formula & space group & case & method & remark & result \\
\hline
O-deficient site (V_O) with 2 H added, close to the a-HfO$_{2}$/a-SiO$_{2}$ interface & - & 5.5 Å into the a-SiO$_{2}$ from interface 1 & r2SCAN meta-GGA & one site in one model; the passivant doesn't stay bonded at the defect; its depth differs with its charge; not checked against measurements & binding energy (positive if bound) relative to 2 free H atoms (charge +2 before and after) 7.15 eV; binding energy (positive if bound) relative to 2 free H atoms (Fermi level at the VBM of amorphous HfO2) 7.15 eV \\
wz-AlN with a cation-site Y concentration of 33.3% & - & biaxially strained (-3%) (0001) film, single Al$_{32}$Y$_{16}$N$_{48}$ SQS, coherent polarization reversal through the layered hexagonal phase & r2SCAN meta-GGA & not checked against measurements & switching barrier 463.1 meV per formula unit; energy of the reversed state relative to the start, with the dopants left in place 4.6 meV per formula unit \\
reaction cod* → cyclo[CCH2CH2CHCHCH2CH2CH]* + H* on Al/Cu-terminated θ-CuAl2(101) & - & cod: 1,5-cyclooctadiene & RPBE//rev-vdW-DF2 & - & energy of the transition state relative to the gas-phase reactant 1.60 eV \\
SiO$_{2}$(101) (α-cristobalite, 4.9 OCH$_{3}$ nm⁻²) & - & C atom (in C6H6N; bonded to H and 2 C; one of 5 alike) of reacted aniline (split into C7H9N (with CH3 from the slab, with no bond to the surface) and H (on O)), at a coverage of 0.61/nm² & PBEsol ΔSCF on r2SCAN+rVV10 geometries & not checked against measurements; other products may be lower & core-level C 1s binding-energy shift (relative to C bonded to H and 2 C in gaseous aniline, a mean over 5 such atoms) -0.85 eV \\
Cl-for-OH exchanged (5.4 nm⁻²) reconstructed amorphous Al₂O₃ with OH & - & recoil ejection of AlCl2 from the surface, 23.68 eV of recoil energy imparted along the outward normal to the entire AlCl₂ moiety, attached via 2 Al–O bonds with its Al lying 1.77 Å beneath the topmost atom, 1.11 nm² simulation cell, 0 K, single run & r2SCAN molecular dynamics & a learned potential made the glass & force pulling the AlCl2 back (at 61.57 fs) 3.20 eV/Å; force pulling the AlCl2 back (at 72.07 fs) 1.88 eV/Å; force pulling the AlCl2 back (at 82.57 fs) 0.89 eV/Å; force pulling the AlCl2 back (at 94.57 fs) 0.37 eV/Å \\
4H-SiC & P63mc & Si on C's site next to Si on C's site, 4H polytype, charge 0, Cs symmetry, local vibrational mode: the highest of 5, in a phonon gap & r2SCAN meta-GGA & - & share of the mode's kinetic energy (on a nearby Si, the 4th highest in share of 4 such) 0.03; angle of the motion from the c axis (for the defect's Si) 60 degrees \\
monoclinic HfO$_{2}$ & - & W$_{Hf}$-Sr$_{Hf}$ pair, charge -1, spin 1/2, about C1 symmetry, nucleus: Hf with 7 O at 2.03 to 2.24 Å, 3.55 Å from the atom with the most spin & HSE06 hybrid DFT & - & net spin on the atom (in its Voronoi cell) 0.001 electrons; net d spin on the atom (in its PAW sphere) 0.001 electrons \\
silicon-rich hydrogenated amorphous silicon nitride (SiN:H) with 13% H (modelled as Si52N56H16) & - & reaction Si-N + HCl → Si-Cl + H-N of one molecule with one Si-N bond, at one 1.76 Å bond picked for a low transition state, with the attacked Si bonded to 3 N and 1 Si, and the leaving N to 3 Si at angles of 106° and 117° to the bond & transition-state theory on r2SCAN+rVV10 & not checked against measurements; the glass is a bond-switching model; the highest of 2 saddles; the attacked bond doesn't fully break; no tunnelling or back reaction & log10 of the prefactor in s⁻¹ (including the zero-point term, 900 °C) 12.5 \\
orthorhombic rhodium silicide (RhSi) & Pnma, no. 62 & vacancy-mediated iridium diffusion, Ir_Si + V_Si start, lowest-energy pair with Ir on the Rh site, axes b < a < c & optB86b-vdW on r2SCAN geometries & not checked against measurements; activation energies built on it missed their lab check & migration barrier (along [010]) 0.82 eV; upper bound on the migration barrier (in all three dimensions) 1.69 eV; top of the highest hop in which the guest moves (above the lowest guest-vacancy pair) 0.82 eV \\
bare InAs(110) & - & etch step *InCl + HCl(g) → *InCl-Cl + H (on 1 As), where Cl is shared with In (HCl splitting its H-Cl bond; once the site has reacted with 1 HCl), 1.57 nm² cell & r2SCAN+rVV10 & its k-points omit Γ, so the gap may be too wide & computed gap of the thin slab with its surface states (before the step) 1.71 eV; computed gap of the thin slab with its surface states (with the products adsorbed) 1.62 eV \\
Be-doped SiGe (F-43m, 3.7×10²⁰ cm⁻³, 1.56% of Si sites substituted) & - & ordered alloy, periodic dopants in charge state q = 0, undoped lattice parameters from r2SCAN, w/o SOC & LAK on r2SCAN geometries & the same calculation in HSE06 missed its lab check; the mass is rough, as the band is strongly mixed & optical effective mass of the holes 0.353 m_e; unscreened plasma energy 1.69 eV \\
monoclinic ZrO$_{2}$($\bar{1}$11), bare & - & reaction Ti(OiPr)4 → Ti(OiPr)3* + OiPr* (dissociative adsorption), 1.33 nm² surface cell & HSE06-D3(BJ)//r2SCAN+rVV10 & r2SCAN+rVV10 missed its lab check on barriers; a higher saddle may lie on the way; the saddle covers only a later part of the step & activation barrier (from the adsorbed state) 0.56 eV; transition-state energy (relative to the separated reactants) -3.57 eV \\
cubic C & Fd$\bar{3}$m, no. 227 & N$_{C}$-Be$_{C}$ pair, ground-state configuration in each charge state & HSE06 hybrid DFT & - & relaxation volume (charge +1, Fermi level at the valence band top) 3.5 Å³; relaxation volume (charge +1, Fermi level at the conduction band bottom) 4.4 Å³; slope of the formation energy with tensile biaxial strain in the (001) plane (charge +1, Fermi level at the valence band top) -182 meV/%; slope of the formation energy with tensile strain under uniaxial stress along [110] (charge +1, Fermi level at the valence band top, minimum over orientations) -118 meV/%; slope of the formation energy with tensile strain under uniaxial stress along [110] (charge +1, Fermi level at the valence band top, maximum over orientations) -62 meV/% \\
regular Ge-Ge bond with 2 added H atoms near the nitrided GeO$_{2}$/Ge(001) interface & - & d$_{int}$ = 1.1 Å (in Ge, from interface #2) & HSE06 hybrid DFT & one site in one model; not checked against measurements & binding energy (positive if bound) relative to 2 separate atoms of interstitial H 7.2 Å into the Ge (Fermi level at mid-gap of Ge) 2.53 eV; binding energy (positive if bound) relative to 2 separate atoms of interstitial H 7.2 Å into the Ge (Fermi level at the CBM of Ge) 1.92 eV \\
aqueous cleavage of the Si-C bond of Si(OH)$_{3}$-C$_{2}$H$_{5}$ (a cluster model of a low-k film, as made or after a plasma) by acid hydrolysis with H$_{3}$O⁺ & - & microsolvated by 3 additional H2O, c(etchant) = 1 mol/L, dissociative path & ωB97M-V/SMD//B3LYP-D4 & this method missed its lab check; no saddle was found, so a constrained structure stands in for it; probably too high, as the hydronium must stay beside the bond & electronic energy of the second transition state relative to the separated reactants (Si-O forms) 94.5 kJ/mol \\
subsurface F_i beneath Co/Si-terminated CoSi$_{2}$(110) & - & F in its lowest-energy position at 2.15–4.3 Å depth, 1.2 atoms nm⁻² & r2SCAN+rVV10 on rescaled rev-vdW-DF2 geometries & the same calculation in rev-vdW-DF2 missed its lab check on pure metals & absorption energy (F taken from gaseous HF minus ½ H2, negative if exothermic) 2.53 eV; energy relative to F on the surface 3.83 eV \\
atomic boron adsorbed on ruthenium (0001) with boron preadsorbed at 23.6 atoms/nm² & - & 1.02 nm² surface supercell & rev-vdW-DF2 & the surface itself rearranges; the layer has a lower arrangement that the search missed; the search may have missed a lower arrangement of the layer & shortest bond from adsorbate B to surface B 1.65 Å; shortest bond from adsorbate B to surface Ru 2.18 Å \\
aqueous cleavage of the Si-O bond of Si(OH)3-OB(OH)3⁻ (a cluster model of borosilicate glass) by HF with H3PO4 & - & 3 more waters included explicitly, 1 mol dm⁻³ etchant with its components already associated, proceeds associatively, not by the lowest path found & LC-ωPBE-D3(BJ)/SMD//B3LYP-D4 & this method missed its lab check & Gibbs energy barrier at 25 °C (largest rise from the reactants or any minimum reached first) 59.4 kJ/mol \\
monoclinic As$_{2}$Se$_{3}$ & C2/m, no. 12 & Ag$_{As}$ center, 4i Wyckoff site, 6 Se neighbours, mean distance 2.68 Å & r2SCAN+rVV10 & - & Bader charge of the Ag atom (defect charge -1) 0.40 e; Bader charge of the Ag atom (defect charge -2) 0.33 e; Bader charge of the Ag atom (defect charge -4) 0.32 e \\
amorphous Ga-Zn-O with Ga:Zn = 1:2 & - & O atom (bonded to 1 Ga and 3 Zn; 2.94 Å from the defect) at an O vacancy holding one H (charge +1; as H on metal; the missing O was bonded to 1 Ga and 3 Zn; nearest metals Ga at 1.8 Å, Zn at 2.3 Å, Zn at 2.4 Å, Zn at 2.5 Å and Zn at 3.6 Å) & r2SCAN meta-GGA & not checked against measurements; a learned potential made the glass; without the cell's charged background, about 0.2 eV higher per unit of positive charge; with the core hole its sign may differ & initial-state O 1s binding-energy shift (relative to its element's mean in the defect-free film) 0.44 eV; initial-state O 1s binding-energy shift (relative to the same atom without the defect) -0.02 eV \\
a-InGaZnO$_{4}$ (6.9 OH/nm²) & - & band of the Mo-O stretch of O bonded to Ga and Mo (the higher in wavenumber of 2 such; one mode per cell) at the reacting site after the step O-MoO2Cl* + H2O → O-MoO2(OH)* + HCl (earlier: MoO2Cl2 binds at O-H and loses Cl as HCl), 1.2 nm² supercell & rev-vdW-DF2 & one small patch, and a learned potential made the glass; the product may have lower forms & mean length of the stretching bonds 1.742 Å \\
HfZrO4 & Pc & Al on Zr's site next to Ta on Hf's site, polar orthorhombic phase, Hf and Zr in alternate (001) planes, charge -2 & r2SCAN meta-GGA & such values missed their lab check & initial-state O 1s binding-energy shift from the perfect crystal (one atom 4.2 Å from the defect's centre) -0.62 eV \\
orthorhombic P & Cmce, no. 64 & A17 structure with a shortest and b longest, pulled along [100], remaining stresses zero & r2SCAN+rVV10 & - & transverse strain (along [010], at 15% tensile strain) -4.3 %; transverse strain (along [010], at 17.5% tensile strain) -4.6 %; transverse strain (along [010], at 20% tensile strain) -5.0 % \\
GeSe$_{2}$ in non-crystalline form & - & reaction Ge-Se + HF → Ge-F + H-Se of one molecule with one Ge-Se bond, single site chosen for a low-energy product: bond length 2.4 Å, Ge under attack with 4 Se neighbors, departing Se with 2 Ge neighbors and a bond angle of 79° & r2SCAN+rVV10 & a learned potential made the glass; the highest of 2 saddles & zero-point correction to the transition-state energy (relative to the free gas and the empty glass) -0.07 eV \\
wurtzite GaN & P63mc & S on N's site next to interstitial F, charge 0, Cs symmetry, local vibrational mode: the 5th highest of 7, in a phonon gap & r2SCAN meta-GGA & - & share of the mode's kinetic energy (on the defect's F) 0.42; share of the mode's kinetic energy (on an S 2.35 Å from the defect's F) 0.27; share of the mode's kinetic energy (on a nearby Ga, the higher in share of 2 such) 0.08; share of the mode's kinetic energy (on a Ga 1.98 Å from the defect's F, the higher in share of 2 such) 0.04; share of the mode's kinetic energy (on a Ga 1.98 Å from the defect's F, the lower in share of 2 such) 0.04; share of the mode's kinetic energy (on a nearby Ga, the lower in share of 2 such) 0.03 \\
bixbyite Sc$_{2}$O$_{3}$ & - & Ni$_{i}$ center & r2SCAN with HSE06 band edges & a lower state may be missing; less sure for a partly filled d or f shell; the host's gap may be too narrow & transition level above valence band (+2/+1) 3.12 eV; transition level below conduction band (+2/+1) 2.58 eV; transition level above valence band (+1/0) 3.60 eV; transition level below conduction band (+1/0) 2.09 eV \\
β-Si$_{3}$N$_{4}$(0001) bearing 6.0 NH$_{2}$ groups and 6.0 NH groups per nm² & - & reaction N-SiCl3* + NH2 → N-SiCl2(NH2)* + Cl (ligand's substitution by a radical; following N-H* + SiCl4 → N-SiCl3* + HCl; the grafted Si is bonded to one NH of the surface), surface cell area 1.50 nm² & r2SCAN+rVV10 & not checked against measurements & activation barrier (from the start of the path) 0.35 eV; transition-state energy (relative to the separated reactants) 0.01 eV; reverse barrier (from the adsorbed products) 1.26 eV; overall barrier (largest rise from any state to a later one, desorption included) 1.41 eV \\
zinc-blende SiGe & F-43m & P on Ge's site next to a vacancy of Ge, an ordered alloy, net spin 0 μB at charge +1 and 1 μB at charge 0, in a metastable form at charge 0 & HISS & the same atoms are lower as another defect; such values missed their lab check & vertical emission energy if radiative (electron capture at charge +1) 0.89 eV; vertical photoionization energy (electron release from charge 0) 1.29 eV; vertical emission energy if radiative (hole capture at charge 0) 0.06 eV; vertical photoionization energy (hole release from charge +1) 0.46 eV \\
atomic Cl adsorbed on δ-Ni$_{2}$Si(100) (indexed with b < a < c, Ni termination) pre-dosed to 13.4 Si per nm² & - & 1.05 nm² surface supercell & optB88-vdW//rev-vdW-DF2 & the same calculation in rev-vdW-DF2 missed its lab check on clean surfaces; the surface itself rearranges & adsorption energy (negative if bound) -3.82 eV; change in adsorption energy from the clean surface (positive if weaker) -0.31 eV \\
Ce-substituted ZnO (P63mc, Zn-site dopant fraction 2.78%, dopant concentration 1.2×10²¹ cm⁻³) & - & neutral dopant superlattice, lattice fixed at the undoped r2SCAN value, C$_{s}$ site, without SOC & LAK on r2SCAN geometries & the same calculation in HSE06 missed its lab check; another form is close in energy, and other methods may prefer it & computed change in the band gap on doping (between the host-like band edges) 0.066 eV \\
Si–Si bond scission by OH⁻ in water for the silicon model cluster SiF$_{3}$–SiH(SiH$_{3}$)$_{2}$ & - & 3 additional explicit water molecules, 1 M etchant, associative mechanism & LC-ωPBE-D3(BJ)/SMD//B3LYP-D4 & this method missed its lab check & Gibbs energy of the first intermediate relative to the separated reactants (adduct, 25 °C) -71.3 kJ/mol; Gibbs energy of the second transition state relative to the separated reactants (Si-Si breaks, 25 °C) -0.4 kJ/mol; Gibbs energy of the second intermediate relative to the separated reactants (with the bond broken and a new group on the center, 25 °C) -16.8 kJ/mol; Gibbs energy of the third intermediate relative to the separated reactants (with the bond broken and a new group on the center, 25 °C) -0.7 kJ/mol; Gibbs energy of the product complex relative to the separated reactants (25 °C) -158.7 kJ/mol \\
(0001) surface of LaF$_{3}$ & - & ligand transfer F* + CCl4 → Cl* + CFCl3, which hands Cl to a top La atom (originally bonded to 9 F), surface unit cell of 1.33 nm² & RPBE//r2SCAN+rVV10 & not checked against measurements & adsorption energy before reaction (negative if bound) 0.29 eV \\